Formula & Symmetry & Case & Functional & Result \\
\hline
ordered Sc0.25In0.5Ga0.25N & C2/m & +3% (010) biaxial strain, out-of-plane dimension fixed & DD-RSH-CAM & theoretical band gap 1.4 eV \\
MgCd2Zn3Te6 & P3m1 & - & evGW@r2SCAN & theoretical band gap 2.2 eV \\
LaAgZnAs2 & P3m1 & - & DFT-r2SCAN & density 6.722 g/cm³; mean distance to the nearest neighbour 2.691 Å; lattice constant a 4.334 Å; lattice constant c 7.014 Å; mean distance from the As site to its 4 nearest neighbours 2.639 Å \\
CdZn5O6 & P31m & - & DFT-r2SCAN & energy of formation -1.6 eV/atom \\